DFT results

MoI2* + H* → MoI* + HI* step on the (321) surface of Mo | optB88-vdW//rev-vdW-DF2 (remark: the same calculation in rev-vdW-DF2 missed its lab check; no saddle, and the path may rise further; the top lies below the separated reactants or products) | barrier along the proposed path, relative to the separately adsorbed reactants 2.08 eV
bare W(110) surface versus an amorphous Si3N4 surface with 4.3 NH2 per nm² and 4.3 NH per nm², initial uptake of tris(dimethylamino)silane after the inhibitor aniline (100 Pa; a layer with a one-molecule gap in each cell wherever it stays), precursor at 10 Pa | transition-state theory on optB88-vdW//r2SCAN+rVV10 (no better than guessing on published processes) (remark: r2SCAN+rVV10 missed its lab check on sticking probabilities; first steps on ideal surfaces, not a film's selectivity; one patch of a glass that a learned potential made; the reference surface relaxed to a lower form; the slab has a lower form; this approach missed its lab check on selectivity; uptake on W(110) is rough) | log10 of the uptake rate ratio of W(110) to Si3N4 at 150 °C 10.6 | log10 of the uptake rate ratio of W(110) to Si3N4 at 250 °C 9.9 | log10 of the uptake rate ratio of W(110) to Si3N4 at 350 °C 9.3
W [Im-3m], Fe on W's site | r2SCAN meta-GGA | local magnetic moment on the solute atom 2.8 Bohr magnetons | ΔM_tot (defective minus pristine cell) 3.1 Bohr magnetons
interstitial O in amorphous In-Ga-Zn oxide (In:Ga:Zn = 3:1:1), at a site where it rests at charge 0 as a peroxide ion, with O bonded to Ga at 1.95 Å, Zn at 2.14 Å, In at 2.30 Å, and O bonded to Zn at 2.09 Å, In at 2.26 Å, In at 2.43 Å, Fermi level at the conduction band minimum, against ½O2 | HISS (remark: a learned potential made the glass; not checked against measurements, and a related check on crystals missed; one site in one model) | energy required to form the defect in charge state 0 1.00 eV
TiO2 (anatase, 8 f.u.) with Ti partially replaced by 2 In and 2 Ta, lowest arrangement found, stress-free, space group P-1 | r2SCAN+rVV10 (remark: not checked against measurements) | CN_eff(In) 5.9 | Δr_max(In) from the ideal site 0.09 Å | average Ta bond length 1.968 Å | d_min of Ta bonds 1.907 Å | CN_eff(Ta) 5.7 | Δr_max(Ta) from the ideal site 0.13 Å
InSb [F-43m, cubic], substitutional Ca on the In site at the (111) intrinsic stacking fault, charge -1, relative to its site in the bulk on the polar fault's lower-energy side | HSE06 on r2SCAN geometries (VASP) (remark: not checked against measurements; uncertain by about 0.005 eV from the potential step across the fault) | segregation energy in a hexagonally stacked layer 0.5 Å from the fault centre towards the cation face -0.080 eV | site energy E_site in hexagonal (ABA) stacking at a distance of 3.3 Å from the central plane of the fault in the anion-face direction -0.056 eV
surface reaction Mo(NH3)F4(ads) → Mo(NH2)(HF)F3(ads) on Mo/N-terminated β-Mo2N(001) | rev-vdW-DF2 (remark: this method missed its lab check) | intrinsic activation energy of the surface step, from the adsorbed reactant 1.07 eV
amorphous In-Ga-Zn oxide (In:Ga:Zn = 10:1:1), Ga atom (neighbours O at 1.80, 1.87 and 1.90 Å; H at 1.59 Å; nearest metal In at 3.03 Å; 1.59 Å from the defect) at an O vacancy holding one H (charge -1; as H on metal; the missing O was bonded to 2 In and 1 Ga; nearest metals Ga at 2.0 Å, In at 2.7 Å, In at 3.0 Å, In at 3.1 Å and In at 3.4 Å) | LAK ΔSCF on r2SCAN geometries (remark: not checked against measurements; a learned potential made the glass; it may ionize in a larger cell; metals trap two of the electrons, and in HSE06 such forms are almost never as stable as charge +1; includes a lasting rearrangement of the glass; without the cell's charged background, about 0.2 eV higher per unit of positive charge) | ΔE_B(Ga 2p) with respect to the pristine-film Ga average 0.10 eV
TiSi2 [Fddd, orthorhombic], freestanding 1-nm-diameter nanowire oriented along the [001] direction, with a the shortest axis and c the longest, 48 atoms per repeat, as Ti16Si32, 300 K, current along the wire | RPBE on rescaled r2SCAN geometries (remark: not checked against measurements; partly reconstructed from the ideal cut; functionals differ widely on its moments; the k-mesh may miscount a channel) | ballistic conductance at E − E_F = -0.2 eV 2.29 G₀ | ballistic conductance at E − E_F = -0.1 eV 1.89 G₀ | ballistic conductance at E − E_F = +0.1 eV 2.52 G₀ | ballistic conductance at E − E_F = +0.2 eV 2.19 G₀
Ge [Fd-3m, cubic], hydrogen interstitial at the 90° Shockley partial, Burgers vector 1/6⟨112⟩, line along ⟨110⟩, glide plane (111), core structure: glide set, with the double-period reconstruction, one defect per 16.1 Å of line | dielectric-dependent r2SCAN hybrid on r2SCAN geometries (remark: the same calculation in r2SCAN missed its lab check in Si; an electronic state is unsure) | defect–dislocation interaction energy at E_F = E_g/2 above the VBM, attraction counted as positive, charge -1 at the core and +1 in bulk 0.54 eV
beta-SiC, Cd incorporated on the C sublattice (CdC), charge +1, 3 unpaired electrons, no free-carrier scattering | r2SCAN + T-matrix and Boltzmann transport (remark: this method missed its lab check on dopants that give free carriers; the defect's scattering is probably a little low; leaves out scattering by the defect's spin or reorientation; may not be converged in the phonon mesh; rough, as it's largely extrapolated to long waves) | lattice part of the thermal conductivity at 300 K with 1 × 10²¹ defects per cm³ 53.4 W m-1 K-1
(2×1)-reconstructed Si(100) surface with one Si–OH and one Si–H per dimer, all Si–OH on the same side of the row, C atom (in C12H33HfN4; bonded to 2 H, N and C; C-N 1.45 Å, C-C 1.53 Å; one of 3 alike) of reacted Hf(NEtMe)4 (turned into C12H33HfN4 (with H from the slab, on O)), coverage 0.42 per nm² | PBEsol ΔSCF on r2SCAN+rVV10 geometries (remark: not checked against measurements; other products may be lower) | C 1s core-level shift with respect to C bound to 2 H, N and C in gaseous TEMAH -0.58 eV